Calculated properties

BEEF-vdW gives orthorhombic Nd2Co2Al in Immm (at 5 GPa) a net moment of 1.26 μB per atom.

HSE12s gives VTe in Cmcm (-2% biaxial strain in the (001) plane) a net moment of 0.00 μB per atom.

v2-sregTM gives tetragonal UIr2Ge2 in I4/mmm (+2% biaxial strain in the (001) plane) (remark: not the ground state) a net moment of 0.49 μB per atom.

r²SCAN+rVV10 gives trigonal Mo3Co4Sn2 in P-3m1 (+2.25% shear strain between [1-100] and [0001]) a net moment of 0.81 μB per atom.

DFT (PBEsol) gives orthorhombic MnFe2Sn3 in Cmmm a net moment of 0.87 μB per atom.

DFT (PBEsol) gives orthorhombic Pt3Fe2Co in Pmm2 a net moment of 1.40 μB per atom.

DFT (PBEsol) gives tetragonal Sr2CoPd3Ga4 in P-4m2 (remark: doubtful: it relaxed to a cell whose proportions differ from the given one's by over 8%) a net moment of 0.01 μB per atom.

MVS predicts that Mo3Mn5 in P4/mmm (remark: doubtful) has a net moment of 1.21 μB per atom.

DFT (PBEsol) gives Ni9GaGe2 in I4/mmm (I4/mmm order with 67% unlike pairs) a net moment of 0.03 μB per atom.

DFT (r2SCAN) predicts that trigonal Ru3Ag2Ni7 in P3m1 has a net moment of 0.28 μB per atom.

DFT (PBEsol) predicts that Sr2FeIr4Ge3 in P-4m2 has a net moment of 0.32 μB per atom.

DFT (r2SCAN) predicts that cubic CoFe7 in Fm-3m has a net moment of 2.68 μB per atom.

optB88-vdW gives tetragonal copper thiochromite in I41/amd (-2% biaxial strain in the (001) plane) a net moment of 0.72 μB per atom. As measured, unstrained CuCr2S4 (spinel, Fd-3m) has a saturation moment per atom of 0.654 μB (4 K).

rSCAN gives Co5Pd4 in I4/mmm a net moment of 1.22 μB per atom.

DFT-LDA gives trigonal MnCo3Al2 in P-3m1 a net moment of 0.68 μB per atom.

DFT (r2SCAN) predicts that tetragonal Hf4ZrMn5 in P4/mmm (spins alternating (110) planes) has a net moment of 0.00 μB per atom.

DFT (r2SCAN) predicts that CoNiAgAl3 in P4mm has a net moment of 0.11 μB per atom.

DFT-LDA predicts that Sr3Li2Fe2O5Se2 in I4/mmm has a net moment of 0.52 μB per atom.

DFT (r2SCAN) predicts that orthorhombic SrCuO2 (+2% uniaxial strain along [010], other dimensions held) has a net moment of 0.25 μB per atom.

DFT (r2SCAN) predicts that UAgCu4 in F-43m (remark: not the ground state) has a net moment of 0.38 μB per atom.

hybrid DFT (HSE06) predicts that hexagonal chromium monosulfide in P63/mmc has a net moment of 0.00 μB per atom.

r²SCAN+rVV10 predicts that Rh7Ni2 in P-31m has a net moment of 0.46 μB per atom.

hybrid DFT (HSE06) predicts that rhombohedral CrMoF6 in R-3 has a net moment of 0.75 μB per atom.

r²SCAN+rVV10 predicts that Ba2CuSi2O7 in P-421m (at 6 GPa) has a net moment of 0.08 μB per atom.